First-principles data

SOCl2(ads) on β-Si3N4(0001), surface termination 6.0 NH2/nm² + 6.0 NH/nm², associative (non-dissociative) adsorption at 0.67 nm⁻²; r2SCAN+rVV10; shortest nonbonded distance from adsorbate S to surface N: 2.91 Å; largest change in S-Cl bond length on adsorption: 0.054 Å; largest change in S-O bond length on adsorption: 0.003 Å